Q: What does r²SCAN+rVV10 give for single-layer TiS3 on a Ni (110) electrode (remark: the sheet didn't stay whole)?
A: The unrelaxed work of adhesion is 2.80 J m⁻², the height of the monolayer above the substrate surface is 1.78 Å, the WF of the contact is 4.33 eV and the change in E_vac after adding the 2D layer is 0.707 eV.